First-principles data

Mg2YPd4Al intermetallic (R-3m), (11-20) slab, 11.3 Å film; PET-OMat-S (machine-learned potential); surface energy: 0.97 J/m²
RhCu5 intermetallic (Cmmm), (100) slab, 7.3 Å film; vdW-DF-C09 (remark: doubtful: it includes the strain energy of another functional's geometry); surface energy: 2.38 J/m²
palladium platinum germanide PdPtGe (I-4m2), (100) slab, 9.9 Å film; HSE06 (remark: doubtful: it includes the strain energy of another functional's geometry); surface energy: 1.22 J/m²
(11-20) anti-CdCl2-type cesium oxide surface, 8.3 Å film; LDA (remark: doubtful: it includes the strain energy of another functional's geometry); surface energy: 0.25 J/m²
(100) tetragonal chromium monoboride surface, 4.3 Å film; r2SCAN (remark: doubtful: it includes the strain energy of another functional's geometry); surface energy: 3.88 J/m²
niobium selenide Nb3Se4 (P6_3/m), (0001) slab, 8.6 Å film; r2SCAN; surface energy: 1.08 J/m²
Ru4Ni intermetallic (Immm), (010) slab, 3.7 Å film; PBEsol; surface energy: 3.21 J/m²
strontium platinum hydride SrPtH4 (Immm), (001) slab, 3.5 Å film; vdW-DF3-opt1; surface energy: 0.42 J/m²
Pt2NiCu9 (P-3m1), (0001) surface, 18.8 Å film; HSE06 (remark: doubtful: it includes the strain energy of another functional's geometry); surface energy: 1.30 J/m²
V5Co intermetallic (Cmmm), (010) slab, 12.2 Å film; PET-OMat-S (machine-learned potential); surface energy: 2.92 J/m²
titanium tungsten boride Ti2WB2 (P4/mbm), (100) slab, 6.0 Å film; HSE06 (remark: doubtful: it includes the strain energy of another functional's geometry); surface energy: 3.66 J/m²
Au7Ag6 (R-3m), (10-11) surface, 13.9 Å film; r2SCAN; surface energy: 0.85 J/m²
Nb5In (P4/mmm), (110) surface, 4.8 Å film; r2SCAN+rVV10 (remark: doubtful: it includes the strain energy of another functional's geometry); surface energy: 2.20 J/m²
CaZn3Al (I4mm), (100) surface, 10.4 Å film; HSE06 (remark: doubtful: it includes the strain energy of another functional's geometry); surface energy: 0.97 J/m²
vanadium molybdenum fluoride VMoF6 (R-3), (10-10) slab, 4.5 Å film; PET-OMat-S (machine-learned potential); surface energy: 0.55 J/m²
(100) Ge2Rh5Si surface (Pbam), 8.1 Å film; PET-OMat-S (machine-learned potential); surface energy: 1.55 J/m²
(11-20) AlAsCdSe surface (R3m), 4.1 Å film; HSE06; surface energy: 0.40 J/m²
Hf2Zr3Rh3 (Immm), (100) surface, 5.1 Å film; PBEsol; surface energy: 2.30 J/m²
Hf8Al intermetallic (I4/mmm), (110) slab, 13.2 Å film; MACE-MPA-0 (machine-learned potential); surface energy: 1.78 J/m²
Zr2AuAg (I4/mmm), (100) surface, 10.6 Å film; EAM (force field); surface energy: 1.32 J/m²
magnesium mercury zinc telluride Mg2HgZnTe4 (P3m1), (11-20) slab, 9.0 Å film; AM05 (remark: doubtful: it includes the strain energy of another functional's geometry); surface energy: 0.24 J/m²
TiNi3Zn2 intermetallic (P-3m1), (10-10) slab, 3.5 Å film; r2SCAN+rVV10; surface energy: 2.27 J/m²
lead tin selenide Pb4SnSe5 (Immm), (100) slab, 6.4 Å film; r2SCAN; surface energy: 0.56 J/m²
(11-20) C40 tantalum disilicide surface, 10.3 Å film; PBEsol; surface energy: 2.55 J/m²
CsCo3O6 (C2/m), (100) surface, 9.4 Å film; PBEsol; surface energy: 0.86 J/m²
(100) Mg4MnSTe4 surface (I-4), 4.9 Å film; PET-OMat-S+D3(BJ) (machine-learned potential); surface energy: 0.65 J/m²
scandium iridium oxide Sc3IrO (R-3c), (10-10) slab, 3.5 Å film; PBEsol; surface energy: 1.36 J/m²
(001) O8Pb2TeU surface (P2_1/c), 4.0 Å film; HISS (remark: doubtful: it includes the strain energy of another functional's geometry); surface energy: 0.64 J/m²
AgCu7 intermetallic (I4/mmm), (100) slab, 7.3 Å film; EAM (force field); surface energy: 1.24 J/m²
(001) BaCINO surface (Pnma), 5.9 Å film; MACE-MPA-0 (machine-learned potential); surface energy: 0.17 J/m²
(100) C2Hf2N3Nb3 surface (C2/m), 18.4 Å film; HSE06 (remark: doubtful: it includes the strain energy of another functional's geometry); surface energy: 3.78 J/m²
TaRh (Pmma), (100) surface, 20.4 Å film; r2SCAN; surface energy: 2.37 J/m²